DFT results

We ran r2SCAN on V6RhAu (Pm-3) and found that its CIE L* is 85, its CIELAB a* is -2, its yellowness (b*) is 5 and its C*$_{ab}$ is 6.

We ran r2SCAN on NaLiCu$_2$O$_4$ (sodium lithium copper oxide) (Cm, no. 8) and found that its effective mass of holes in the b direction is 1.6 m_0 and its m* of holes at 3° from the a-axis is 25 m_0.

We ran r2SCAN on TaMoGaC (tantalum molybdenum gallium carbide) (P$\bar{3}$m1, no. 164) and found that its interband ε$_2$ at 3 eV is 20 and its interband ε$_2$ at 5 eV is 7.7.

When CuO$_2$F (C222$_1$, no. 20) is calculated with r2SCAN+rVV10, the elastic tensor component C$_{11}$ is 61.0 GPa, the elastic tensor component C$_{12}$ is 25.8 GPa, the elastic tensor component C$_{13}$ is 62.2 GPa, the elastic tensor component C$_{22}$ is 316 GPa, the elastic tensor component C$_{23}$ is 68.3 GPa and the elastic tensor component C$_{33}$ is 135 GPa.

We ran r2SCAN on intermetallic Ti$_9$In$_2$Ga (P4/mmm, no. 123) and found that its average volume per atom is 18.1 Å^3/atom.

We ran r2SCAN on Ni$_3$PdO (nickel palladium oxide) (Pm$\bar{3}$m, no. 221) and found that its wavelength at the reflectance minimum is 520 nm and its minimum reflectance of the dip is 49 %.

When Na$_2$AgCdCl$_5$ (sodium silver cadmium chloride) (Cmc2$_1$, no. 36) is calculated with r2SCAN+rVV10, the Ag–Cl nearest-neighbor distance is 2.49 Å, the Cd–Cl nearest-neighbor distance is 2.51 Å and the Na–Cl nearest-neighbor distance is 2.74 Å.

When the 119Sn Mössbauer effect in Heusler SnFeCo$_2$ (Fm$\bar{3}$m, no. 225) is calculated with r2SCAN, the tin isomer shift referenced to SnO$_2$ or CaSnO$_3$ is 1.22 mm/s and the Mössbauer quadrupole splitting of tin is 0.00 mm/s.

We ran HSE06 on Sr$_2$MnTiO$_6$ (strontium manganese titanium oxide) (P4/mmm, no. 123) and found that its calculated smallest direct gap is 1.72 eV.

When intermetallic ScAgAu$_4$ (C2/m, no. 12) is calculated with r2SCAN, the average Bader volume of Sc is 10.2 Å³, the average Bader volume of Ag is 16.1 Å³ and the average Bader volume of Au is 20.5 Å³.

When intermetallic NiRuGaAl (F$\bar{4}$3m, no. 216) is calculated with r2SCAN, the Drude plasma energy ħΩ_p is 4.98 eV, the Fermi velocity v$_F$ (rms) is 5.33 ×10⁵ m/s and the ρ$_0$ × λ is 13.0 ×10⁻¹⁶ Ω m².

When VHf$_3$C$_2$As$_2$ (P3m1, no. 156) is calculated with r2SCAN, the magnitude of m$_s$(V) with SOC is 0.81 μ_B.

We ran r2SCAN+rVV10 on Bi$_6$AtO$_{12}$ (R$\bar{3}$, no. 148) and found that its hull distance is 42 meV per atom, its ρ$_{calc}$ is 9.10 g cm⁻³ and its E$_{form}$ (SOC) is -0.957 eV per atom.

When LiBa2AgP2 (P-6m2) is calculated with r2SCAN+rVV10, the basal-plane hole effective mass is 0.23 m_0 and the c-axis hole mass m$_h$,c is 1.5 m_0.

When RbLuSe$_2$O$_6$ (P6$_3$mc, no. 186) is calculated with r2SCAN + SOC, the E$_g$ (r2SCAN+SOC) is 5.12 eV.

We ran r2SCAN on intermetallic Pd$_5$In$_3$ (Pbam, no. 55) and found that its E$_f$ is -0.58 eV per atom.